Simulation summary

We ran ωB97X-D3(BJ) on gaseous RuH(PF3)3 (name: hydridotris(trifluorophosphine)ruthenium) and found that its lowest Hirshfeld spin population on one trifluorophosphine ligand is 0.04 and its highest Hirshfeld spin population on one trifluorophosphine ligand is 0.13.